First-principles data

formula & case & theory & remark & change in standard Gibbs free energy at 25 °C [kJ/mol] \\
\hline
aqueous conversion of [Ce(H3SiO4)(H2O)7]³⁺ (square antiprismatic, singlet, ligand bound by 1 O, protonated at O ×3) to [Ce(H3SiO4)(H2O)8]³⁺ (tricapped trigonal prismatic, singlet, ligand bound by 1 O, protonated at O ×3) & balanced by liquid water; ligand, in any protonation state: silicate & PBE0-D3(BJ)/SMD//B3LYP-D4 with no outer waters & not checked against measurements & 13.0 \\
aqueous conversion of [Zr(HPO4)(OH)2(H2O)3] (pentagonal bipyramidal, singlet, ligand bound by 2 phosphoryl O, protonated at phosphoryl O) to [Zr(H2PO4)(OH)3(H2O)2] (octahedral, singlet, ligand bound by 1 phosphoryl O, protonated at phosphoryl O ×2) & balanced by liquid water; ligand, in any protonation state: phosphate & ωB97M-V/SMD//B3LYP-D4 with 12 explicit outer waters and a learned potential's vibrations & not checked against measurements; unsure by about 10 kJ/mol & 36.0 \\
the aqueous conversion of [Co(O2)(H2O)5]⁺ (octahedral, quintet, ligand bound by 1 O) to [Co(O2)(H2O)4]⁺ (trigonal bipyramidal, quintet, ligand bound by 1 O) & balanced by liquid water; ligand, in any protonation state: peroxide & LC-ωPBE-D3(BJ)/SMD//B3LYP-D4 with no outer waters & not checked against measurements; a ligand is largely a radical, so the oxidation state is only formal & 15.7 \\
aqueous conversion of [Fe(C6H4N3)(H2O)5]⁺ (octahedral, quintet, ligand bound by 1 ring N) to [Fe(C6H4N3)(H2O)4]⁺ (trigonal bipyramidal, quintet, ligand bound by 1 ring N) & balanced by liquid water; ligand, in any protonation state: benzotriazole & LC-ωPBE-D3(BJ)/SMD//B3LYP-D4 with no outer waters & not checked against measurements & 1.5 \\
conversion of [RuOF3(OH)(H2O)] (OC-6, S = 0) into [RuOF3(OH)] (TBPY-5, S = 0) under aqueous conditions & mass-balanced with liquid-phase water & ωB97M-V/SMD//B3LYP-D4 with 12 explicit outer waters and a learned potential's vibrations & not checked against measurements; unsure by about 10 kJ/mol; a closed shell was kept, though an open one is lower & 28.0 \\
aqueous conversion of [Zr(C3H2O4)(OH)3(H2O)]⁻ (distorted octahedral, singlet, ligand bound by 2 carboxyl O) to [Zr(C3H2O4)(OH)3(H2O)2]⁻ (octahedral, singlet, ligand bound by 1 carboxyl O) & balanced by liquid water; ligand, in any protonation state: malonate & PBE0-D3(BJ)/SMD//B3LYP-D4 with no outer waters & not checked against measurements & 19.7 \\
aqueous conversion of [Hf(SO4)2(H2O)4] (dodecahedral, singlet, ligand bound by 4 sulfuryl O) to [Hf(SO4)2(H2O)5] (square antiprismatic, singlet, ligand bound by 3 sulfuryl O) & balanced by liquid water; ligand, in any protonation state: sulfate & LC-ωPBE-D3(BJ)/SMD//B3LYP-D4 with no outer waters & not checked against measurements & 16.2 \\
the aqueous conversion of [TeCl2(OH)2(H2O)] (distorted square pyramidal, singlet) to [TeCl2(OH)2(H2O)2] (octahedral, singlet) & balanced by liquid water & ωB97M-V/SMD//B3LYP-D4 with no outer waters & not checked against measurements & 24.7 \\
the aqueous conversion of [Ca(C2H4O7P2)(H2O)4]²⁻ (distorted pentagonal bipyramidal, singlet, ligand bound by 3 phosphoryl O, protonated at alcohol O) to [Ca(C2H4O7P2)(H2O)5]²⁻ (pentagonal bipyramidal, singlet, ligand bound by 2 phosphoryl O, protonated at alcohol O) & balanced by liquid water; ligand, in any protonation state: 1-hydroxyethane-1,1-diphosphonate & PBE0-D3(BJ)/SMD//B3LYP-D4 with no outer waters & not checked against measurements & -0.2 \\
aqueous conversion of [Hg(C3H4N2)(H2O)5]²⁺ (distorted octahedral, singlet, ligand bound by 1 ring N, protonated at ring N) to [Hg(C3H4N2)(H2O)2]²⁺ (T-shaped, singlet, ligand bound by 1 ring N, protonated at ring N) & balanced by liquid water; ligand, in any protonation state: imidazole & LC-ωPBE-D3(BJ)/SMD//B3LYP-D4 with no outer waters & not checked against measurements & -9.3 \\
aqueous conversion of [Co(C3H2O4)(H2O)4]⁺ (octahedral, singlet, ligand bound by 2 carboxyl O) to [Co(C3H3O4)(OH)(H2O)4]⁺ (octahedral, quintet, ligand bound by 1 carboxyl O, protonated at carboxyl O) & balanced by liquid water; ligand, in any protonation state: malonate & PBE0-D3(BJ)/SMD//B3LYP-D4 with no outer waters & not checked against measurements & 14.2 \\
aqueous conversion of [B(C4H4O6)(OH)2]⁻ (tetrahedral, singlet, ligand bound by 1 alcohol O and 1 carboxyl O, protonated at alcohol O and carboxyl O) to [B(C4H3O6)(OH)(H2O)]⁻ (tetrahedral, singlet, ligand bound by 1 alcohol O and 1 carboxyl O, protonated at alcohol O) & balanced by liquid water; ligand, in any protonation state: L-tartrate & ωB97M-V/SMD//B3LYP-D4 with no outer waters & not checked against measurements & 9.7 \\
octahedral-to-trigonal-bipyramidal coordination change from singlet [ZnBr(H2O)5]⁺ to singlet [ZnBr(H2O)4]⁺ in water & mass-balanced with liquid-phase water & ωB97M-V/SMD//B3LYP-D4 with 12 explicit outer waters and a learned potential's vibrations & not checked against measurements; unsure by about 10 kJ/mol & 1.0 \\
aqueous conversion of [Zn(C6H5O2)(H2O)4]⁺ (octahedral, singlet, ligand bound by 1 phenolic O and 1 phenolic OH, protonated at coordinated phenolic O) to [Zn(C6H5O2)(H2O)3]⁺ (trigonal bipyramidal, singlet, ligand bound by 1 phenolic O and 1 phenolic OH, protonated at coordinated phenolic O) & balanced by liquid water; ligand, in any protonation state: catecholate & PBE0-D3(BJ)/SMD//B3LYP-D4 with no outer waters & not checked against measurements & 2.8 \\
aqueous conversion of [Mn(HO2)3(H2O)3]⁻ (octahedral, sextet, ligand bound by 2 O and 1 OH, protonated at O ×2 and coordinated O) to [Mn(HO2)3(H2O)3]⁻ (octahedral, sextet, ligand bound by 3 O, protonated at O ×3) & ligand, in any protonation state: peroxide & ωB97M-V/SMD//B3LYP-D4 with 12 explicit outer waters and a learned potential's vibrations & not checked against measurements; unsure by about 10 kJ/mol & 21.0 \\
aqueous conversion of [Cu(C2O4)2(H2O)]²⁻ (square pyramidal, doublet, ligand bound by 4 carboxyl O) to [Cu(C2O4)2(H2O)2]²⁻ (octahedral, doublet, ligand bound by 4 carboxyl O) & balanced by liquid water; ligand, in any protonation state: oxalate & ωB97M-V/SMD//B3LYP-D4 with no outer waters & not checked against measurements & 25.9 \\